Computed values

binary-encounter-Bethe (BEB) theory on G0W0 levels//ωB97X-D3(BJ) run on gaseous VF5, name: vanadium pentafluoride (remark: not checked against measurements) finished: electron-impact TICS at 500 eV = 5.72 Å², electron-impact TICS at 1000 eV = 3.68 Å²